- amorphous InGaZnO4 of low density (4.75 g/cm³), In atom (bonded to 6 O at 2.09 to 2.39 Å), defect-free, quenched sample 7: LAK on r2SCAN geometries (remark: such values missed their lab check, which had only other elements; a learned potential made the glass) C_Q (e²qQ/h) of ¹¹⁵In -224 MHz